Simulation summary

GGA-PBE run on Sn3Ge6Se4S2Te3 (Cm, No. 8) finished: enthalpy of mixing ΔH_mix from the P3m1 end members SnGe2Se2Te and SnGe2S2Te = 0.430 meV per atom